Computed values

When a substitutional platinum impurity at the silver site in BaPdAg (P-6m2) (1 in 12) is calculated with GGA-PBEsol (remark: doubtful), the substitution energy E_sub is -0.6 eV.
We ran MS0 on a substitutional calcium impurity at the barium site (9-fold site) in Ba5V5O14 (P-3m1) (1 in 5) (remark: doubtful: it includes the strain energy of another functional's geometry) and found that its substitution energy E_sub is 0.7 eV.
When a substitutional phosphorus impurity at the selenium site in Hg3Se2Cl2 (I213) (1 in 8) is calculated with r²SCAN (remark: doubtful: it includes the strain energy of another functional's geometry), the substitution energy E_sub is 1.7 eV.
When a substitutional rhenium impurity at the indium site in cubic In2Ge2O7 (1 in 8) is calculated with r2SCAN+D3(BJ), the substitution energy E_sub is 3.7 eV.
We ran r²SCAN on Ag substituting for Ga in Ga2Se2Te (I41md) (1 in 12) and found that its substitution energy E_sub is 2.6 eV.
We ran HSE on a substitutional rubidium impurity at the cesium site in CsNO2 (P3121) (1 in 9) (remark: doubtful: it includes the strain energy of another functional's geometry) and found that its substitution energy E_sub is 0.1 eV.
We ran HSE on a substitutional germanium impurity at the aluminum site (4-fold site) in CaAl2SiO6 (Cc) (1 in 8) and found that its substitution energy E_sub is 5.6 eV.
We ran HSE on a substitutional selenium impurity at the antimony site in chalcopyrite ZnSiSb2 (1 in 32) (remark: doubtful) and found that its substitution energy E_sub is 0.4 eV.